* Zn2SSe (space group P3m1), (0001) plane strained biaxially by +1.5%: GW (G0W0@PBE) calculated smallest direct gap 2.794 eV
* LiBiTi2O6 (space group R3), (0001) plane strained biaxially by -1%: r2SCAN calculated smallest direct gap 3.265 eV
* rutile (titanium dioxide): HSE06 calculated smallest direct gap 3.209 eV; vs experiment: smallest direct gap 3.2 eV (rutile)
* tetragonal PbTiO3 (space group P4mm), +1% biaxial strain in the (001) plane: GW (G0W0@LDA) calculated smallest direct gap 4.526 eV
* W4S7Se (space group Cm): GFN1-xTB (tight binding) calculated smallest direct gap 1.905 eV
* GeCO4 (space group P2), keeping the SiCO4 lattice: WC calculated smallest direct gap 3.980 eV
* Hf2ZrTiO8 (space group P2): HSE06 calculated smallest direct gap 4.513 eV
* GeSiO4 (space group Cc): HSE06@PBE calculated smallest direct gap 6.644 eV
* InGaPAs (space group R3m): HSE06 calculated smallest direct gap 1.146 eV
* HfZr3O8 (space group Pmm2), [100], [010] shear strain component = +2.25%: PBE calculated smallest direct gap 4.131 eV
* Ga2AlAs3 (space group Cm), keeping the Ga2AlP3 lattice: HSE06@PBE calculated smallest direct gap 2.122 eV
* KLaTi2O6 (space group Amm2): r2SCAN calculated smallest direct gap 2.542 eV